DFT results

compound  symmetry  case  functional  result  observed
Hf4Al5  I4/mmm  -  r2SCAN meta-GGA  mass per unit volume 8.53 g/cm³; ΔE vs. competing phases 99 meV atom⁻¹; E_coh 5.25 eV/atom; Fermi-level density of states 0.57 per eV per atom  -
SrMg2Ga2N4  Cm  -  r2SCAN meta-GGA  shear modulus of elasticity 74 GPa; modulus of elasticity in tension 187 GPa  -
lanthanum titanium oxynitride (LaTiO2N)  I2_12_12_1  (103)-oriented surface  r2SCAN meta-GGA  surface energy 1.36 J/m^2  -
Ni4As3Se5  R3  -  r²SCAN+rVV10  average volume per atom 16.7 Å³ per atom  -
HfTaN  P4/nmm  wavelength: 555, thickness: 200  DFT (PBEsol)  yellowness (b*) 13; C* 13; α_sol (flat surface) 39 %; visible light transmission (VLT) at 200 nm film thickness 0.00 %; bandwidth of hyperbolic dispersion 0.00 eV; ΔR between polarizations at 555 nm 5 points  -
1T-hafnium diselenide  P-3m1  -  r2SCAN meta-GGA  mass per unit volume 7.04 g/cm³; ΔE vs. competing phases -231 meV atom⁻¹; E_coh 5.39 eV/atom  density = 7.46 g/cm³
lanthanum diarsenide (LaAs2)  P2_1/c  -  r2SCAN meta-GGA  mass per unit volume 6.28 g/cm³; ΔE vs. competing phases -12 meV atom⁻¹; E_coh 4.46 eV/atom  LaAs2 (high-temperature LaAs2 type (above 750 C), C2/c): density = 6.389 g/cm³ (B2/b setting, gamma = 135.16 deg, X-ray diffraction)
Ti4Fe2As3  Amm2  -  r²SCAN, with independent particles  k_film(365 nm) 2.21; film refractive index at 365 nm 2.48  -
TaCuAl  Amm2  (311) surface  r2SCAN meta-GGA  surface energy 2.37 J/m^2  -
Zn3Al2SeS5  R3  temperature: 300, mass of: Se, mass: 200.6  Boltzmann equation in the hybrid HSE06, with Se's mass set to 200.6  direction-averaged lattice thermal conductivity κ_lat at 300 K from the HSE06 phonon BTE with one element's atomic mass altered 7.01 W/mK; lattice thermal conductivity along the most conductive direction at 300 K from the Boltzmann transport equation (HSE06, atomic mass of one element changed) 7.12 W/mK; HSE06 Boltzmann-transport lattice thermal conductivity κl along the poorest-conducting direction at 300 K after mass substitution on one element 6.79 W/mK; κph along the most conductive direction divided by κph along the least conductive at 300 K (Peierls–Boltzmann equation, HSE06, one element's mass artificially changed) 1.05; average isotopically pure lattice thermal conductivity at 300 K (BTE, HSE06, atomic mass of one element changed) 7.25 W/mK; mean frequency-normalised phonon broadening at 300 K from HSE06 Boltzmann transport with one element's atomic mass artificially changed 1.49 %  -
LuFeC2  Amm2  -  r2SCAN meta-GGA  mass per unit volume 9.16 g/cm³; ΔE vs. competing phases 48 meV atom⁻¹; E_coh 6.32 eV/atom; Fermi-level density of states 0.41 per eV per atom  -
Sr3VO6  Cmc2_1  -  r²SCAN with the gap of HSE06, with independent particles  k_film(365 nm) 0.02; film refractive index at 365 nm 1.53  -